| Crystal | Functional | E_surf [J/m2] |
|---|---|---|
| double perovskite Ba2MgMoO6 (1 1 0) surface | r2SCAN | 1.10 |